* polar Pca2_1 Hf0.5Zr0.5O2(001) slab between the Ti faces of two TiN(111) electrodes shorted together, 8 cation planes thick, ordered alloy, rock-salt TiN strained to fit the film, abrupt single-domain model, polarization counted from cubic fluorite, with 1/2 O removed and 1/2 N added for each outermost cation at its top interface: LDA on r2SCAN+rVV10 geometries (remark: not checked against measurements; such voltages were far off in lab checks, mostly with the wrong sign) V_bi at D = 0 (top electron barrier minus bottom) 0.13 V
* capacitor at V = 0 (film: wurtzite Al0.67Sc0.33N (0001), both electrodes: TiN (111) with Ti termination), 8 cation planes thick, ordered alloy with zigzag chains of the rarer cation, rock-salt TiN strained to fit the film, single domain, with In in place of all the outermost cations at its top interface: LDA on r2SCAN+rVV10 geometries (remark: not checked against measurements; the electrode is strained by up to 5.6%; an interface reacted; such voltages were far off in lab checks, mostly with the wrong sign) V_bi at D = 0 (top electron barrier minus bottom) 0.36 V
* short-circuited Mo(110)/ZrO2(001)/Mo(110) capacitor with a polar Pca2_1 film, 8 cation planes thick, bcc Mo strained to fit the film, abrupt single-domain model, polarization counted from cubic fluorite, with 1/2 O added and 1/2 H added for each outermost cation at its top interface: r2SCAN+rVV10 (remark: not checked against measurements; such voltages were far off in lab checks, mostly with the wrong sign) V_bi at D = 0 (top electron barrier minus bottom) -0.11 V
* wurtzite Al0.67Sc0.33N(0001) capacitor with short-circuited Pt(111) electrodes, 8 cation planes thick, ordered alloy with zigzag chains of the rarer cation, fcc Pt strained to fit the film, abrupt single-domain model, with Mo in place of the metal of the electrode's first plane at its top interface: RPBE on r2SCAN+rVV10 geometries (remark: not checked against measurements; an electrode reconstructed; such voltages were far off in lab checks, mostly with the wrong sign) V_bi at D = 0 (top electron barrier minus bottom) -0.79 V
* short-circuited W(110)/ZrO2(001)/W(110) capacitor with a polar Pca2_1 film, 8 cation planes thick, bcc W strained to fit the film, abrupt single-domain model, polarization counted from cubic fluorite, with 1 O added for each outermost cation at its top interface: RPBE on r2SCAN+rVV10 geometries (remark: not checked against measurements; such voltages were far off in lab checks, mostly with the wrong sign) V_bi at D = 0 (top electron barrier minus bottom) -0.14 V
* short-circuited W(110)/Hf0.5Zr0.5O2(001)/W(110) capacitor with a polar Pca2_1 film, 8 cation planes thick, ordered alloy, bcc W strained to fit the film, single domain, polarization counted from cubic fluorite, with Si in place of all the outermost cations at its top interface: TASK on r2SCAN+rVV10 geometries (remark: not checked against measurements; an interface reacted; such voltages were far off in lab checks, mostly with the wrong sign) V_bi at D = 0 (top electron barrier minus bottom) -0.19 V
* a shorted capacitor of wurtzite Al0.67Sc0.33N (0001) on Mo(110) and under W(110), 8 cation planes thick, ordered alloy with zigzag chains of the rarer cation, bcc Mo and bcc W strained to fit the film, abrupt single-domain model: LDA on r2SCAN+rVV10 geometries (remark: not checked against measurements; such voltages were far off in lab checks, mostly with the wrong sign) V_bi at D = 0 (top electron barrier minus bottom) -0.02 V
* a shorted capacitor of polar (Pca21) Hf0.5Zr0.5O2 (111) between Pt(111) electrodes, 6 cation planes thick, ordered alloy, fcc Pt strained to fit the film, abrupt single-domain model, polarization counted from cubic fluorite, with Y in place of all the outermost cations and 1/2 O removed for each outermost cation at its top interface: r2SCAN+rVV10 (remark: not checked against measurements; an electrode reconstructed; such voltages were far off in lab checks, mostly with the wrong sign) V_bi at D = 0 (top electron barrier minus bottom) 0.75 V
* a shorted capacitor of polar (Pca21) Hf0.5Zr0.5O2 (001) between Mo(110) electrodes, 8 cation planes thick, ordered alloy, bcc Mo strained to fit the film, abrupt single-domain model, polarization counted from cubic fluorite, with Zr in place of all the outermost cations at its top interface: TASK on r2SCAN+rVV10 geometries (remark: not checked against measurements; such voltages were far off in lab checks, mostly with the wrong sign) V_bi at D = 0 (top electron barrier minus bottom) 0.43 V
* a shorted capacitor of polar (Pca21) ZrO2 (111) between Ru(0001) electrodes, 6 cation planes thick, hcp Ru strained to fit the film, abrupt single-domain model, polarization counted from cubic fluorite, with 1/2 O removed for each outermost cation at its top interface: TASK on r2SCAN+rVV10 geometries (remark: not checked against measurements; such voltages were far off in lab checks, mostly with the wrong sign) V_bi at D = 0 (top electron barrier minus bottom) -0.27 V
* short-circuited CoSi2(001)/Hf0.5Zr0.5O2(001)/CoSi2(001) capacitor with a ferroelectric Pca2_1 film and Si-terminated electrodes, 8 cation planes thick, ordered alloy, fluorite-type CoSi2 strained to fit the film, abrupt single-domain model, polarization counted from cubic fluorite, with 1/2 O added for each outermost cation at its top interface: TASK on r2SCAN+rVV10 geometries (remark: not checked against measurements; the electrode is strained by up to 5.1%; such voltages were far off in lab checks, mostly with the wrong sign) V_bi at D = 0 (top electron barrier minus bottom) 0.30 V
* a shorted capacitor of polar (Pca21) HfO2 (001) between Mo(110) electrodes, 8 cation planes thick, bcc Mo strained to fit the film, abrupt single-domain model, polarization counted from cubic fluorite, with 1/2 O removed and 1/2 N added for each outermost cation at its top interface: RPBE on r2SCAN+rVV10 geometries (remark: not checked against measurements; such voltages were far off in lab checks, mostly with the wrong sign) V_bi at D = 0 (top electron barrier minus bottom) -0.26 V
* PbTiO3(001) thin-film capacitor (polar tetragonal P4mm phase) with VN(001) electrodes at zero bias (short circuit), slab of 16 cation planes, bottom termination TiO2, top termination PbO, rock-salt VN electrodes adopting the film's in-plane lattice constant, abrupt, single-domain: r2SCAN+rVV10 (remark: not checked against measurements; the electrode is strained by up to 5.3%; sensitive to spin; carriers spilled into the film in r2SCAN+rVV10, so barriers and fields reflect a pinned band edge, not the interface; electrons in the film probably pin an interface's barrier; sensitive to the k-mesh; such voltages were far off in lab checks, mostly with the wrong sign) V_bi at D = 0 (top electron barrier minus bottom) -0.05 V
* Ru(0001)/w-AlN(0001)/Ru(0001) junction in short circuit, 8 cation planes thick, hcp Ru strained to fit the film, abrupt single-domain model, with 2/3 N added for each outermost cation at its top interface: LDA on r2SCAN+rVV10 geometries (remark: not checked against measurements; such voltages were far off in lab checks, mostly with the wrong sign) V_bi at D = 0 (top electron barrier minus bottom) -0.64 V
* shorted capacitor of polar (Pca21) Hf0.5Zr0.5O2 (001) on Ti-ended TiN(111) and under Au(111), 8 cation planes thick, ordered alloy, rock-salt TiN and fcc Au strained to fit the film, abrupt single-domain model, polarization counted from cubic fluorite: LDA on r2SCAN+rVV10 geometries (remark: not checked against measurements; an electrode reconstructed; such voltages were far off in lab checks, mostly with the wrong sign) V_bi at D = 0 (top electron barrier minus bottom) 1.88 V
* a shorted capacitor of polar (Pca21) Hf0.5Zr0.5O2 (001) between Ta-ended TaN(111) electrodes, 8 cation planes thick, ordered alloy, rock-salt TaN strained to fit the film, abrupt single-domain model, polarization counted from cubic fluorite, with 1/2 O removed and 1/2 F added for each outermost cation at its top interface: r2SCAN+rVV10 (remark: not checked against measurements; an electrode reconstructed; such voltages were far off in lab checks, mostly with the wrong sign) V_bi at D = 0 (top electron barrier minus bottom) 0.07 V